Simulation summary

| Compound | Space group | Functional | Result |
|---|---|---|---|
| SnGe2Se3 | P21/m | r2SCAN+rVV10 | effective mass of electrons 0.15 m_e |
| Ra2ZrSe4 | I4/mmm | r2SCAN+rVV10 | volume per atom 32.4 Å³ per atom |